Calculated properties

PET-OMat-S (machine-learned potential) run on BaAuBiSe₃ (P2₁/m, monoclinic) finished: energy of formation = -0.82 eV per atom
PET-OMat-S (machine-learned potential) run on ordered Cr₃Sn₀.₅Si₀.₅ (P3̄, trigonal) finished: energy of formation = -0.02 eV per atom
DFT-HSE06 run on V₃Mo₃Sb₂ (R32, rhombohedral) (remark: doubtful: it includes the strain energy of another functional's geometry) finished: energy of formation = -0.21 eV per atom
DFT-r2SCAN run on Pb₂CdSn₂S₅ (R3̄m, rhombohedral) finished: energy of formation = -0.56 eV per atom